First-principles data

When rutile VO2 in P42/mnm is calculated with TPSS, the net spin moment is 0.33 μB/atom.